Calculated properties

At the PBE0@PBE level, the (110) facet of ordered Mg0.5Cd0.5Te in I-42d (6.9 Å thick layer) shows an ionisation energy of 6.3 eV.
At the DFT-PBE level, the neutral Ga self-interstitial in Ga2AlN3 in P3m1 (36-site supercell) shows a total spin moment m_s of the cell of 0.998 Bohr magnetons and a largest atomic spin magnetic moment of 0.228 Bohr magnetons.
At the DFT-PBEsol level, a neutral Re vacancy in WReO6 in P4/mmm (32-atom cell, from the pure elements) shows an energy of formation of 13.2 eV.
According to DFT-PBEsol, the (10-10) surface of Li2SnF6 in P-31m (8.7 Å film) (remark: doubtful: it includes the strain energy of another functional's geometry) has a surface formation energy of 0.3 J m⁻².
At the DFT-PBEsol level, platinum(IV) selenide in Pa-3 shows a N(E) within ~0.4 eV of E_F of 0.584 states/eV per atom.
At the r²SCAN+D3(BJ) level, InGaNAs in R3m (remark: doubtful: it includes the strain energy of another functional's geometry) shows an enthalpy of formation of 0.1 eV atom⁻¹.
According to DFT-r2SCAN, the (110) surface of B2 MgSc in Pm-3m (12.6 Å film) has a N(E) within ~0.2 eV of E_F of 1.258 states/eV per atom.
At the DFT-PBEsol level, wurtzite aluminum monophosphide shows a volume per atom of 20 Å³/atom.
According to MACE-MPA-0 (machine-learned potential), the (11-20) facet of O3-sodium cobalt oxide in R-3m (8.7 Å thick layer) has a surface formation energy of 1.0 J m⁻².
According to LAK, the (11-20) facet of ordered GaP0.2As0.8 in R3m (7.9 Å thick layer) (remark: doubtful: it includes the strain energy of another functional's geometry) has a surface formation energy of 0.7 J m⁻².
According to vdW-DF-C09, I replacing S (site 1 of 2) in ordered In0.75Ga0.25Se0.5S0.5 in P3m1 (with 12.5% iodine) (remark: doubtful: the moment doesn't fit the electron count, so bands are partly filled on this k-mesh) has a theoretical width of the largest electronic gap close to E_F of 0.351 eV and a theoretical HOMO-LUMO gap of 0.000 eV.
At the AM05 level, the (111) facet of metallic silver (12.0 Å thick layer) shows a N(E) within ~0.2 eV of E_F of 0.295 states/eV per atom.
At the DFT-PBEsol level, the (110) facet of full-Heusler Ni2MnSn (4.2 Å thick layer) shows a surface formation energy of 1.5 J m⁻².
According to DFT-PBE, ScAlPb4Nb2O12 in Amm2 (remark: doubtful) has an electron effective mass of 0.96 m₀.
According to DFT (LDA), MnRhP4 in P2/m has a total magnetic moment per atom of 0.0 Bohr magnetons per atom.
At the r²SCAN+D4 level, a nanosheet of alpha-anhydrous magnesium chloride (number of layers: 4) shows an electron affinity χ of 1.9 eV.